Ag2Bi2TeSCl4 [Amm2] by SevenNet-l3i5+D3(BJ) (machine-learned potential) (remark: doubtful: the cell and its end members may not have kept one structure) -> energy of mixing from AgBiSCl2 and AgBiTeCl2 in the Cmcm structure -7.629 meV/atom